{"compound": "orthorhombic La2Ti2O7", "space_group": "Cmc21", "method": "WC", "remark": "doubtful", "directionally averaged hole effective mass (harmonic mean) [mₑ]": 3.711}
{"compound": "cubic Mo4GaSe8", "space_group": "F-43m", "method": "HSE03", "magnetic moment [Bohr magnetons per atom]": 0.08}
{"compound": "orthorhombic WMo3Ru12", "space_group": "Pmm2", "method": "GGA-PBEsol", "calculated band gap [eV]": 0.00}
{"compound": "h-BN", "system": "-0.8% axial strain in the [1-100] direction", "method": "LDA", "energy relative to the unstrained structure [meV/atom]": 1.517, "stress along the uniaxial loading direction (positive for tension) [GPa]": -6.941}